Simulation summary

formula	space group	functional	result
Fr2Rb2CuO2	C2/m	r²SCAN+rVV10	reflectance dip wavelength 600 nm; reflectance at the dip minimum 5 %
Ba8PdAu2N	Cmmm	r2SCAN meta-GGA	450 nm reflectance 32 %; 550 nm reflectance 42 %; 633 nm reflectance 49 %; 650 nm reflectance 50 %